## B3P2N (P3m1)
PET-OMat-S (machine-learned potential) results
minimum optical phonon frequency ω_min at the Γ point (imaginary modes negative): 133.7 1/cm

## Mg2Sb2SeS3I2 (Cm)
r²SCAN+SOC results
V/N: 26.4 A^3/atom

## Ba2Li (I4/mcm)
PET-MAD-S 1.6 (machine-learned potential) results
G_VRH: 6.57 GPa
aggregate Young's modulus Y (VRH): 15.77 GPa
elastic stiffness c11: 15.18 GPa
elastic stiffness c12: 2.72 GPa
elastic stiffness c13: 6.44 GPa
elastic stiffness c33: 18.93 GPa

## Hg2SnSiAs4 (I-4), +1% biaxial strain in the (001) plane
PET-MAD-S 1.6 (machine-learned potential) results
minimum optical phonon frequency ω_min at the Γ point (imaginary modes negative): 33.87 1/cm

## silver indium sulfide (P3m1), on the lattice of AgInSe2
HSE06 results
calculated E_gap: 0.00 eV
observed: unstrained AgInS2 (chalcopyrite, I-42d): band gap 1.87 eV (direct)

## LiFe2IO6 (R3)
r2SCAN results
formation energy per atom: -1.25 eV/atom

## RbClF2 (R-3m), on the lattice of CsClF2
r²SCAN+D4 results
remark: without LO-TO splitting
highest-frequency Γ mode without LO–TO splitting: 444 1/cm

## C40 TaSi2 (P6422)
MS-PBEl results
density of electronic states g(E) within roughly 0.2 eV on either side of the Fermi level: 0.354 states/eV per atom

## IrCoAl2 (Fm-3m)
r²SCAN+rVV10 results
density of electronic states g(E) within roughly 0.2 eV on either side of the Fermi level: 0.402 states/eV per atom
average band velocity magnitude at E_F: 3.376 10⁵ m/s

## ScPd2Ga2 (P-3m1)
PBEsol results
in-plane ρ_0 × λ (⊥ c): 21.59 10⁻¹⁶ Ω m²
ρ × λ parallel to the c axis: 9.520 10⁻¹⁶ Ω m²
Poisson's ratio (Voigt–Reuss–Hill average): 0.379
longitudinal wave velocity of the polycrystalline aggregate: 4.593 km s⁻¹
v_t (polycrystal): 2.026 km s⁻¹
elastic Debye temperature θ_D: 263.5 K

## zinc-blende GaN (F-43m), at 8 GPa
r2SCAN results
orientation-averaged phonon thermal conductivity at room temperature: 267.1 W/(m·K)
isotopically pure lattice thermal conductivity κ_pure at room temperature, averaged over x, y and z: 369.1 W/(m·K)
observed: GaN (hexagonal, P63mc) at ambient pressure: thermal conductivity 210 W/(m K)

## K2PtS2 (Cmc21), at 1 GPa
GW (G0W0@PBE) results
calculated E_gap: 2.61 eV